Simulation summary

1. Na2BaSnCl6 [R3]: r2SCAN effective mass of electrons 1.18 m_e
2. OsHBr6 [C2/m]: LDA (remark: doubtful: the gap is so narrow that the bands may be crossed or inverted) theoretical E_gap 0.10 eV
3. Sn3Se2I2 [C2/m]: OFR2 cell volume per atom 33.7 A^3/atom
4. CsRbSn2O3 [C2], on the lattice of CsKSn2O3: r2SCAN static dielectric constant ε0 8.1